Computed values

| compound | space group | system | functional | remark | result |
|---|---|---|---|---|---|
| α-cristobalite SiO2(101) with 4.9 single silanols per nm² | - | reaction O-Si(NCO)3* + NH3 → O-Si(NCO)2(NH2)* + HNCO (co-reactant's ligand exchange; following O-H* + Si(NCO)4 → O-Si(NCO)3* + HNCO; the grafted Si is bonded to one O of the surface), 1.63 nm² cell | rev-vdW-DF2//r2SCAN+rVV10 | not checked against measurements; the reference surface relaxed to a lower form | pre-reaction adsorption energy (negative = energetically favorable) -0.72 eV; overall reaction energy at the most favourable site found (isolated reactants → isolated products) 0.05 eV |
| NbSi2 | P6222, no. 180 | Sn(i) diffusion | r²SCAN | - | Bader atomic charge of tin in the transition-state configuration -0.27 e; μ(Sn) at the transition state 0 Bohr magnetons; saddle-point relaxation volume 29.5 Å3; minimum Sn-Si distance at the transition state 2.45 Å; minimum Sn-Nb distance at the transition state 2.62 Å |